Calculated properties

1. thermal ALD of ZrSi2 on Si-terminated ZrSi2(021) (axes c < a < b) from Zr(CH3)2Cp2, then SiCl4, then H2, doses: 10 Pa for 2 s then 100 Pa for 10 s then 100 Pa for 10 s, with 5 s purges: a mean-field microkinetic model on r2SCAN+rVV10//rev-vdW-DF2 (worse than guessing on published processes) (remark: this model missed its lab check; the model has no sink for the precursor's carbon, so any that stays limits growth; some by-products' volatility is assumed; no growth of ZrSi2, with solid C favoured; that may be false, as this functional puts deposition too far uphill) net Si growth per cycle (200 °C) 0.00 atoms/nm², net Zr growth per cycle (200 °C) 0.00 atoms/nm², net Si growth per cycle (300 °C) 0.0073 atoms/nm², net Zr growth per cycle (300 °C) 0.00 atoms/nm²
2. atomic B on the ferromagnetic Ni(111) surface, 2.1 B atoms/nm², most stable site: rev-vdW-DF2 (remark: this method missed its lab check on pure metals) adsorption energy (B taken from gaseous BH3 minus 3/2 H2, negative if exothermic) -0.58 eV
3. the third transition state in the aqueous cleavage of the In-As bond of In(OH)2(H2O)-AsH2 (a cluster model of InAs) by HF, 1 further explicit water, etchant at 1 mol/L, a path on which the metal first binds the new group; at this point: In-As breaks: ωB97M-V/SMD//B3LYP-D4 In-As Wiberg bond order (bond to the leaving group) 0.12, intrinsic atomic orbital charge on the central In 1.59 e, intrinsic atomic orbital charge on the leaving As 0.15 e
4. amorphous multicomponent oxide with In, Ga and Zn cations in a mole ratio of 2:1:3, Ga atom (bonded to 4 O at 1.84 to 1.91 Å), quenched structure 6, no defects: HSE06 on r2SCAN geometries (remark: such values missed their lab check; a learned potential made the glass) quadrupole coupling C_Q of ⁷¹Ga -22.1 MHz
5. interstitially incorporated O close to where an amorphous Al2O3 film meets bixbyite-phase In2O3(001), 2.7 Å into the amorphous Al2O3 from interface 2, bonded to 1 Al + 1 In + 1 O at charge +2, bonded to 3 Al at charge -2: DFT (r2SCAN) (remark: one site in one model; the defect moves or rebonds away from this site; its depth differs with its charge; the same calculation in HSE06 missed its lab check) effective correlation energy U (charge 0) 1.36 eV
6. the reaction Rh(CH2CHCH2)(CO)2* → Rh(CH2CHCH2)(CO)* + CO* on Si-terminated MnP-type RhSi(011) (axes b < a < c) precovered with 7.6 Cl per nm², 1.58 nm² cell: harmonic transition-state theory on rev-vdW-DF2 (remark: this method missed its lab check on clean surfaces' barriers; the layer rearranges into a higher form than its reference, and a lower one may exist; may be too fast, as any rise to the separated fragments isn't counted) log10 of the forward rate constant in s⁻¹ (200 °C) 11.8, log10 of the forward rate constant in s⁻¹ (300 °C) 12.2, log10 of the forward rate constant in s⁻¹ (400 °C) 12.5, log10 of the reaction probability per collision from the gas (300 °C, if the layer doesn't block it) 0.0
7. clean Si(100)-p(2×2) with buckled dimers, Si atom (in C8H21N2Si; bonded to H and 2 N, and to Si of the surface) of reacted SiH2(NHtBu)2 (split into C8H21N2Si (on Si) and H (on Si)), θ = 0.42 nm⁻²: r2SCAN ΔSCF on r2SCAN+rVV10 geometries (remark: its lab check passed, but had no case like this; other products may be lower) core-level Si 2p3/2 binding energy (from the vacuum level of the adsorbate-free surface, calibrated to one measured line) 106.21 eV, core-level Si 2p3/2 binding-energy shift (relative to the substrate's own line) 1.96 eV, initial-state part of the Si 2p3/2 shift (relative to the substrate's own line) 1.03 eV, final-state (screening) part of the Si 2p3/2 shift (relative to the substrate's own line) 0.93 eV
8. Cu (Fm-3m, No. 225), atomic Br_ads on the (111) face, unreconstructed vicinal (557), A-type steps, 12.4 Å terraces, one Br per 7.6 Å of step, Br in an fcc site at the step, bound to 1 edge and 2 terrace Cu atoms: DFT (PBEsol) (remark: not checked against measurements; on a coarse k-mesh; may be a saddle) energy above its best site at the step 0.18 eV
9. NH(ads) → H(ads) + N(ads) on Rh(211) at 9.4 nm⁻² NH precoverage, simulation cell of 1.07 nm² in the surface plane: RPBE//rev-vdW-DF2 (remark: the layer rearranges into a higher form than its reference, and a lower one may exist) reverse activation barrier from the separately adsorbed products 0.66 eV
10. reaction IrCp(CO)* → Ir(Cp)* + CO* on Ir(100): r2SCAN+rVV10//rev-vdW-DF2 (remark: the same calculation in rev-vdW-DF2 missed its lab check; an adsorbate's ring lies on the surface, and has nearly left its metal; an earlier saddle may be higher) activation barrier from the adsorbed reactant 0.35 eV
11. Ti(OiPr)4 adsorbed on bare Al(111), coverage 0.69 per nm², intact: r2SCAN+rVV10 shortest bond from adsorbate Ti to surface Al 2.98 Å, shortest bond from adsorbate O to surface Al 1.85 Å, largest change in Ti-O bond length on adsorption 0.276 Å, largest change in C-O bond length on adsorption 0.045 Å
12. polar Pca2₁ phase of HfO2 with 6.25 cat.% Al and 3.12 cat.% Mo, stress-free, one Hf29Al2MoO64 SQS, monodomain, 1 = long axis, 3 = polarization direction with fluorite as the nonpolar reference: DFT (r2SCAN) (remark: not checked against measurements; uncertain, as one strain is very soft) piezoelectric constant d33 -5.6 pm/V, piezoelectric constant d31 -21.3 pm/V, piezoelectric constant d32 -2.8 pm/V, piezoelectric constant d15 -19.4 pm/V, piezoelectric constant d24 2.7 pm/V
13. HI adsorbed on Si/Ti-terminated Ti5Si3(0001): detailed balance with unit sticking on r2SCAN+rVV10//rev-vdW-DF2 (remark: the same calculation in rev-vdW-DF2 missed its lab check on binding energies; run without spin, with rev-vdW-DF2's change with spin added; the program warned about an electronic state; some starts fell apart, so it may be short-lived) log10 of the desorption rate constant in s⁻¹ (200 °C) 6.1, log10 of the desorption rate constant in s⁻¹ (300 °C) 7.6, log10 of the desorption rate constant in s⁻¹ (400 °C) 8.7
14. amorphous Ga-Zn oxide (Ga:Zn = 1:5), Zn atom (bonded to 4 O; 3.61 Å from the defect) at an O vacancy with one H 2.5 Å away (charge -1; as H on metal; the missing O was bonded to 1 Ga and 3 Zn; the metals nearest to the vacant site are Ga at 1.6 Å, Zn at 1.6 Å, Zn at 1.7 Å, Zn at 2.5 Å and Ga at 3.2 Å): DFT (r2SCAN) (remark: such values missed their lab check; a learned potential made the glass; metals trap two of the electrons, and in HSE06 such forms are almost never as stable as charge +1) quadrupole coupling C_Q of ⁶⁷Zn -22.1 MHz, field-gradient asymmetry η 0.88
15. Ce-alloyed BaTiO3 perovskite with 1 Ce on the Ti sublattice per 8 formula units, relaxed to zero stress, R3m symmetry, referred to the pseudocubic cell with a ≤ b ≤ c: DFT (LDA) (remark: not checked against measurements; includes local shifts around the defects) mean polar displacement of Ti along a 0.117 Å, mean polar displacement of Ti along b 0.117 Å, mean polar displacement of Ti along c 0.117 Å
16. a CuInP2S6-type monolayer of CuSbP2S6, relaxed from a polar start, dipole pointing up: r2SCAN+rVV10 (remark: another form is lower than the polar one) lattice constant 6.208 Å
17. Ti2N (P42/mnm), S trapped at a vacancy of N, S next to 6 Ti, including the vacancy's formation, S taken from H2S with release of H2, removed N referred to the pure element: r2SCAN+rVV10 on rescaled r2SCAN geometries (remark: not checked against measurements) solution energy (without zero-point energy) 2.62 eV, solution energy (with zero-point energy from r2SCAN) 2.57 eV
18. InP (F-43m, No. 216), interstitial lithium at the 30° Shockley partial with an indium core, Burgers vector 1/6⟨112⟩, line along ⟨110⟩, glide plane (111), core structure: glide set, with its core atoms paired along the line, one defect per 16.7 Å of line: DFT (r2SCAN) distance from Li to its nearest atom (in the bulk, charge +1) 2.54 Å, Löwdin charge of Li (in the bulk, charge +1) 0.75 e
19. amorphous In-Zn oxide (In:Zn = 1:2), O atom (bonded to 2 In and 2 Zn; 3.19 Å from the defect) at interstitial H (charge -1; as H on metal; nearest metals In at 1.9 Å, In at 2.0 Å, Zn at 2.8 Å, In at 2.9 Å and Zn at 3.1 Å): DFT (r2SCAN) (remark: not checked against measurements; a learned potential made the glass; usually not the lowest form at this charge; without the cell's charged background, about 0.2 eV higher per unit of positive charge; with the core hole its sign may differ) initial-state O 1s binding-energy shift (relative to its element's mean in the defect-free film) -0.54 eV, initial-state O 1s binding-energy shift (relative to the same atom without the defect) -0.02 eV
20. HfZrO4 (Pc), Ti on Hf's site next to Y on Hf's site, polar orthorhombic phase, Hf and Zr in alternate (001) planes, charge 0, spin 1/2, about C1 symmetry, nucleus: Hf with 7 O at 2.09 to 2.21 Å, 2.13 Å from the atom with the most spin: hybrid DFT (HSE06) (remark: hardly checked against measurements for such a metal; a lower, rearranged state exists; the isotropic part lacks core polarization) isotropic ¹⁷⁷Hf hyperfine coupling a -17.1 MHz, axial ¹⁷⁷Hf hyperfine coupling b (A∥ = a + 2b) -0.52 MHz
21. atomic H adsorbed on Ni-terminated δ-Ni2Si(100) (axes b < a < c) precovered with 11.5 H per nm², simulation cell of 1.05 nm² in the surface plane: RPBE//rev-vdW-DF2 (remark: the same calculation in rev-vdW-DF2 missed its lab check on clean surfaces) formation energy (against H2(g)) 0.24 eV, change in adsorption energy from the clean surface (positive if weaker) 0.42 eV
22. monoclinic ZrO2 (P21/c, No. 14), nearest-neighbor C_O–Hf_Zr pair, charge -1, spin 1/2, on the O site with 4 Zr at a mean 2.21 Å, about C1 symmetry, nucleus: O with 4 Zr at 2.13 to 2.32 Å, 2.7 Å from the atom with the most spin: hybrid DFT (HSE06) (remark: this charge is never the stable one) principal ¹⁷O hyperfine value (smallest in size) -11.6 MHz, principal ¹⁷O hyperfine value (middle in size) -11.8 MHz, principal ¹⁷O hyperfine value (largest in size) -27.4 MHz, core-polarization part of the isotropic ¹⁷O hyperfine coupling 3.96 MHz
23. Si2N2O (Cmc21), N on O's site next to O on N's site, in its lowest form at each charge: DFT (r2SCAN) (remark: not checked against measurements) relaxation volume (charge -2, Fermi level at the valence band top) 3.5 Å³, relaxation volume (charge -2, Fermi level at the conduction band bottom) -17.8 Å³, slope of the formation energy with tensile biaxial strain in the (001) plane (charge -2, Fermi level at the valence band top) 22 meV/%, slope of the formation energy with tensile strain under uniaxial stress along [100] (charge -2, Fermi level at the valence band top) 37 meV/%
24. AlN, point defect O_N, spin magnetic moments of 0 and 1 μB in charge states +1 and 0, respectively: DFT (r2SCAN) (remark: one charge is never the lowest (negative U); such values missed their lab check) relaxation energy (charge +1, from the geometry of charge 0) 1.59 eV, Huang Rhys factor (charge +1, from the geometry of charge 0) 27, effective phonon energy (charge +1, along the +1/0 configuration coordinate) 55 meV, effective phonon energy (charge 0, along the +1/0 configuration coordinate) 51 meV, emission width at 0 K (hole capture at charge 0) 0.76 eV